Calculations on Rh_5/m-WO3(001) (clean surface) (lowest in energy among the heaped or upright isomers) with r2SCAN+rVV10 (remark: the program warned about an electronic state) yield a shortest Rh-Rh internuclear distance in the cluster of 2.36 Å, a shortest distance to a surface O atom of 2.03 Å, a total Bader charge of the cluster of 1.46 e, a total Hirshfeld spin moment of the cluster of 1.0 μ_B and an energy to detach the cluster from the support with its shape held frozen (positive if bound) of 6.44 eV.